Simulation summary

gaseous RhH(CO)2, name: dicarbonylhydridorhodium by r2SCAN-D4//ωB97X-D3(BJ) (remark: not checked against measurements) => IE_v 8.38 eV, AIE 8.26 eV, vertical EA 1.12 eV, adiabatic electron affinity (AEA) 1.46 eV, vertical detachment energy (VDE) of the anion 1.99 eV
B20 CoSi [P2$_1$3], gallium at the cobalt position (Ga$_{Co}$) by RPBE (remark: not checked against measurements) => Ω$_{rel}$ 7.9 Å^3, formation energy sensitivity to equibiaxial tensile strain in the (001) plane, ∂E$_{form}$/∂ε -123 meV/%, dE_f/dε (uniaxial stress ∥ [100], tensile ε > 0) -44 meV/%
amorphous Ta2O5 with 4.7 OH per nm², reaction [C2H3O2]H* + HfCl4 → [C2H3O2]HfCl3* + HCl at a full inhibitor layer of acetic acid (bound by AcOH + OH* → C2H3O2* + H2O; 3.9 per nm²), 1.27 nm² cell by rev-vdW-DF2//r2SCAN+rVV10 (remark: not checked against measurements; one patch of a glass that a learned potential made; the slab has a lower form) => reaction energy to the adsorbed products, relative to the separated reactants -0.59 eV, overall reaction energy, separated reactants to separated products -0.30 eV
gaseous OF, name: oxygen monofluoride by r2SCAN-D4//ωB97X-D3(BJ) (remark: this method's mean absolute error is over its lab check's limit) => adiabatic electron affinity (AEA) 2.01 eV
Si–O scission by HF$_2$⁻(aq) in SiF$_3$-OPO(OH)$_2$ (PSG cluster model), 3 further explicit waters, etchant at 1 mol/L, associative path by ωB97M-V/SMD//B3LYP-D4 (remark: this method missed its lab check) => E$_{elec}$(RC) rel. to isolated reactants -83.2 kJ/mol, E$_{el}$(TS1) − E$_{el}$(separated reactants) for Si–O bond formation with H transfer -81.3 kJ/mol, relative electronic energy of the first intermediate (adduct, separated reactants = 0) -105.3 kJ/mol, electronic energy of TS2 (2 H transfers) relative to the separated reactants -96.8 kJ/mol, electronic energy of the adduct intermediate IM2 with respect to the separated reactants -116.5 kJ/mol, electronic energy of the third transition state relative to the separated reactants (Si-F forms and 3 H transfers) -101.1 kJ/mol
t-Hf$_{0.5}$Zr$_{0.5}$O$_2$ (001) slab in vacuum (P42/nmc, 6 cation layers), indexed on a 3.6 × 3.6 × 5.2 Å cell, Hf and Zr in alternate planes, with 1 × (O added as a peroxide) on each face per 26 Å² cell by r2SCAN+rVV10 (remark: not checked against measurements) => diagonal component of the surface stress tensor along the 5.06 Å cell edge (tension positive) 2.28 N/m, surface stress perpendicular to the 5.06 Å cell edge (tensile positive) 2.39 N/m, magnitude of the surface stress f$_{xy}$ (x along the 5.06 Å cell edge) 5.81 N/m
SiHMe3 adsorbed on hydroxylated monoclinic HfO2(-111), with 2.3 terminal OH, 2.3 bridging OH and 2.3 H2O per nm², coverage 0.76 per nm², intact by HSE06-D3//r2SCAN+rVV10 (remark: not checked against measurements) => adsorption energy (negative if bound) -0.80 eV
monoclinic HfO$_2$(010) sandwiched between TiN(001) electrodes with an excess of 7.5 O atoms/nm², Ti atom (bonded to 1 F at 1.98 Å and 5 N at 1.99 to 2.13 Å; bonded to the added F; 0.4 Å into the electrode from the electrode's outer plane) at F on O's site (1.6 Å into the monoclinic HfO2(010) from the electrode's outer plane) in a stack by LAK ΔSCF on r2SCAN geometries (remark: atoms' shifts narrowly missed their lab check; one small model of the interface) => Ti 2p3/2 binding energy relative to the Fermi level, calibrated to one measured line 455.48 eV, ΔBE of Ti 2p (reference: mean line inside the electrode, defect absent) 0.45 eV
gaseous SiH2Br, name: bromosilyl radical by ωB97X-D3(BJ) => Si–H interatomic distance (central atom to ligand) 1.484 Å, r(Si-Br) 2.211 Å, Br–Si–H angle 108 deg, angle between two Si–H bonds 111 deg
interstitially incorporated O$_2$ molecule in amorphous InGaZnO$_4$ prepared by melt quenching at 270 K/ps, at a site beside a void where it rests at charge 0 as a triplet O2 molecule, with O bonded to In at 2.57 Å, and O bonded to no metal by r²SCAN (remark: a learned potential made the glass; not checked against measurements, and a related check on crystals missed; one site in one model) => (0/2−) level's depth below the conduction band minimum 0.35 eV, (0/−) level's depth below the conduction band minimum 0.53 eV, (−/2−) level's depth below the conduction band minimum 0.18 eV
amorphous InGaZnO_x (In/Ga/Zn molar ratio 5/1/3), O atom (neighbours Zn at 1.84 Å (which has 3 O), Zn at 2.01 Å (5 O), In at 2.18 Å (6 O), In at 2.22 Å (6 O); 3.13 Å from the defect) at an O vacancy (charge +2; the missing O was bonded to 1 Ga and 2 Zn; nearest metals Zn at 2.4 Å, Zn at 2.5 Å, Ga at 2.7 Å, In at 2.9 Å and Ga at 3.4 Å) by LAK ΔSCF on r2SCAN geometries (remark: not checked against measurements; a learned potential made the glass; without the cell's charged background, about 0.2 eV higher per unit of positive charge) => core-electron binding energy shift ΔCEBE of O 1s from the O mean in the defect-free film 0.24 eV
tetragonal Cu1 Sb2 Y1 [P4/nmm], r2SCAN structure by GGA-PBEsol => resistivity–mean free path product for transport along a, constant-λ approximation 14.3 ×10⁻¹⁶ Ω m², resistivity–mean free path product for transport along c, constant-λ approximation 48.5 ×10⁻¹⁶ Ω m², ρ$_{0λ}$ from the directionally averaged conductivity in the constant-mean-free-path approximation 18.7 ×10⁻¹⁶ Ω m²